DFT results

- AlN, +3.6% shear, axes [0001] and [1-100]: MEAM (force field) ΔE vs. the undeformed cell 2.882 meV atom⁻¹, shear stress τ 2.435 GPa
- NaP2BiSe6 [P21, monoclinic], (001) plane strained biaxially by -1%: MACE-MPA-0 (machine-learned potential) ΔE vs. the undeformed cell 0.439 meV atom⁻¹, mean in-plane normal stress in the tension-positive convention -0.264 GPa